DFT results

formula  symmetry  case  method  remark  length of the most stretched Ca–F bond at 21% shear strain [Å]
CaF₂ (calcium fluoride)  Fm3̄m  fluorite-type structure, in shear on (001) along [100], other stresses relaxed  r2SCAN meta-GGA  past the first instability in r2SCAN  2.506